First-principles data

HSE06 run on (100) KO3I surface (No. 11), 8.3 Å thin film finished: calculated VBM–CBM gap = 4.67 eV [lab value: bulk KO3I (P1): optical gap 4.02 eV (single crystal, 298 K, optical absorption edge)]